[DFT (r2SCAN)] tetragonal ordered MgTe0.5S0.5 (space group #122), (102)-oriented surface: ionization energy = 6.01 eV
[r²SCAN+rVV10] tetragonal K2HgSnSe4 (space group #121), (100)-oriented surface: ionization energy = 5.88 eV
[r²SCAN+rVV10] trigonal Bi2Sn2Te5 (space group #164), (0001)-oriented surface: ionization energy = 5.07 eV
[r²SCAN+rVV10] K2NaGaP2 (space group Ibam), (010) surface: ionization energy = 2.20 eV
[r²SCAN+rVV10] tetragonal Ca4As2Te (space group #122), (100)-oriented surface: ionization energy = 4.32 eV
[r²SCAN+rVV10] PbZrO4 (space group I41/a), (001) surface: ionization energy = 7.50 eV
[DFT (r2SCAN)] KHo(CO3)2 (space group C2/c), (001) surface (remark: 4f levels left out): ionization energy = 6.80 eV
[r²SCAN+rVV10] LiNbO3-type ZnSnO3 (space group #161), (11-20)-oriented surface: ionization energy = 7.22 eV